| Crystal | Space group | Theory | Result |
|---|---|---|---|
| tetragonal Sr4CdO5 | I4/mmm | PBEsol | G_Hill 57.18 GPa; Hill Young's modulus E_H 143.4 GPa; single-crystal elastic constant C11 168.0 GPa; single-crystal elastic constant C12 65.02 GPa; single-crystal elastic constant C13 54.84 GPa |
| monoclinic Ba2SrCdS4 | P2/m | MACE-MPA-0 (machine-learned potential) | G_Hill 14.84 GPa; Hill Young's modulus E_H 40.21 GPa; Poisson's ratio ν_H in the Hill approximation 0.354; longitudinal wave speed c_L in a polycrystal 3.893 km/s; transverse acoustic velocity v_T in polycrystalline form 1.849 km/s; Debye temperature derived from elastic moduli 202.0 K |